r2SCAN+SOC run on HfVMo2N2 (Amm2), constrained to the TiVMo2N2 lattice finished: density of states within about 0.2 eV of the Fermi level = 0.543 states/eV per atom
PET-OMAD-S (machine-learned potential) run on In4AlN3P2 (Cm) finished: shear modulus (Hill average) = 41.23 GPa, Young's modulus (Hill average) = 109.1 GPa, Poisson's ratio (Hill average) = 0.323, Vickers hardness (empirical estimate) = 6.226 GPa, longitudinal speed of sound in a polycrystal = 5.322 km/s, transverse speed of sound in a polycrystal = 2.723 km/s
r2SCAN+D3(BJ) run on HfTiTa2Se2Te6 (P1) finished: density of states within about 0.4 eV of the Fermi level = 0.517 states/eV per atom
PBEsol run on Ba2Cu4Sn3Bi (P-4m2), +2% biaxial strain in the (100) plane (remark: doubtful) finished: density of states within about 0.2 eV of the Fermi level = 0.535 states/eV per atom
r2SCAN run on L12 triiron aluminide finished: elastic constant C12 = 170.2 GPa, elastic constant C44 = 137.9 GPa, largest spin moment on one atom = 2.535 μB, Poisson's ratio (Hill average) = 0.383; vs experiment: Fe3Al (phase not stated): ordered moment 1.5 μB (for Fe, Fe A site, ordered alloy)
r2SCAN run on Sn3Si3C4Ge2 (Cm), +1.6% biaxial strain in (001), no Poisson relaxation finished: mean distance to the nearest neighbour = 2.074 Å, shortest distance from C to its first shell of neighbours = 1.843 Å, longest distance from C to its first shell of neighbours = 2.405 Å
MS2 run on HfIrSi (P-62m) (remark: doubtful: it includes the strain energy of another functional's geometry) finished: formation energy = -0.99 eV/atom
MACE-MPA-0 (machine-learned potential) run on NaLiSe (Cmme) finished: shear modulus (Hill average) = 9.13 GPa, Young's modulus (Hill average) = 24.42 GPa, Poisson's ratio (Hill average) = 0.337, longitudinal speed of sound in a polycrystal = 4.038 km/s, transverse speed of sound in a polycrystal = 2.000 km/s, elastic Debye temperature = 224.4 K